Simulation summary

crystal  system  theory  remark  result
amorphous form of InGaZnO₄  O atom (bonded to 2 In and 2 Ga; 3.74 Å from the defect) at an O vacancy (charge 0; the missing O was bonded to 2 In, 1 Ga and 1 Zn; nearest metals In at 1.9 Å, Zn at 2.0 Å, Ga at 2.0 Å, In at 2.1 Å and Zn at 3.3 Å)  LAK on r²SCAN geometries  such values missed their lab check; a learned potential made the glass  ¹⁷O quadrupole coupling constant (C_Q) 2.52 MHz
amorphous 2:1:2 indium-gallium-zinc oxide  O atom (bonded to 2 In and 2 Zn; 3.14 Å from the defect) at an O vacancy (charge 0; the missing O was bonded to 3 In; nearest metals In at 1.8 Å, In at 1.9 Å, In at 2.5 Å, In at 3.2 Å and Zn at 3.5 Å)  LAK on r²SCAN geometries  such values missed their lab check; a learned potential made the glass  ¹⁷O quadrupole coupling constant (C_Q) -1.86 MHz
amorphous In-Ga-Zn oxide (In:Ga:Zn = 2:1:1)  O atom (bonded to 3 In and 1 Zn; to 2 In, 1 Ga and 1 Zn without the defect; 2.66 Å from the defect) at interstitial H (charge -1; as H on metal; nearest metals In at 1.8 Å, Zn at 1.9 Å, Zn at 1.9 Å, Zn at 2.3 Å and Ga at 3.2 Å)  r²SCAN  such values missed their lab check; a learned potential made the glass; usually not the lowest form at this charge; the sign means little, as η is near 1  ¹⁷O quadrupole coupling constant (C_Q) -3.62 MHz; electric field gradient asymmetry parameter 0.99
amorphous Ga-Zn oxide (Ga:Zn = 1:2)  O atom (bonded to 4 Zn; 3.29 Å from the defect) at an O vacancy holding one H (charge +1; as H on metal; the missing O was bonded to 4 Zn; nearest metals Zn at 1.8 Å, Zn at 2.0 Å, Zn at 2.5 Å, Zn at 3.0 Å and Ga at 3.0 Å)  LAK on r²SCAN geometries  such values missed their lab check; a learned potential made the glass  ¹⁷O quadrupole coupling constant (C_Q) -1.73 MHz